DFT results

Si vacancy with added 2 H near the interface of SiO2 on the polar faces of 4H-SiC, in the 4H-SiC, 3.2 Å away from interface 1 with SiO2, Si face (0001) | HSE (remark: one site in one model) | net spin moment of the cell at charge -2: 0.00 μ_B
an O vacancy with added F near the interface of amorphous SiO2 on amorphous InGaZnO4 (model 2), 1.7 Å into the amorphous SiO2 from interface 1 | HSE (remark: one site in one model) | net spin moment of the cell at charge -1: 0.00 μ_B | shortest bond length of the F atom, to Si, charge state -1: 1.566 Å | Q(F) from IAO analysis, charge state -1: -0.53 e